We ran CCSD(T)-corrected RPA+rSE//r2SCAN+rVV10 on AlMe2Cl adsorbed on α-cristobalite SiO2(101) with 4.9 Si-CH3 per nm² (coverage 0.61 per nm², intact) (remark: not checked against measurements; counts from the monomer, though the vapour can be largely dimers) and found that its adsorption energy, defined as E(adsorbate/surface) − E(surface) − E(free adsorbate) is -0.38 eV.
When the gas-phase dissociative electron attachment e⁻ + Sn(hmds)2 → Sn(hmds)⁻ + hmds (hmds: bis(trimethylsilyl)amido) is calculated with ωB97M-V//ωB97X-D3(BJ) (remark: not checked against measurements), the thermochemical onset at 0 K is 2.32 eV.
When the vapor-phase elimination of atomic O from IrO2Br2 to give IrOBr2 is calculated with ωB97M-V//ωB97X-D3(BJ) (remark: not checked against measurements), the bond dissociation energy at 0 K is 3.01 eV.
When a vanadium-on-zinc substitution in wurtzite ZnO (P6_3mc, #186) (charge +3, no free-carrier scattering, 1e20 defects/cm³, averaged over directions) is calculated with r2SCAN + T-matrix and Boltzmann transport (remark: this method missed its lab check on dopants that give free carriers), the lattice thermal conductivity κL at 300 K in the mass-only approximation for defect scattering is 47.3 W/m·K.